First-principles data

W6MoRe2O24F3 (C2/m)
functional: r2SCAN, from the optical spectrum
free-carrier plasma energy: 3.54 eV

Ti10O13N3 (Cmcm)
functional: r2SCAN, from the optical spectrum
free-carrier plasma energy: 1.82 eV

BaY4Ga2Te4 (P63/mmc)
functional: r2SCAN, from the optical spectrum
free-carrier plasma energy: 2.73 eV

orthorhombic Rb3AgAu3 (#63), wavelength: 1064, thickness: 10
functional: r2SCAN, from the optical spectrum
free-carrier plasma energy: 3.39 eV